quartz (SiO2) [P3221, no. 154], O–O complex (O_i–O_i), charge +1, spin 1/2, about C2 symmetry / DD-PBE0 on HSE06 geometries / net spin on all the O atoms: 1.00 electrons / net spin on all the Si atoms: 0.00 electrons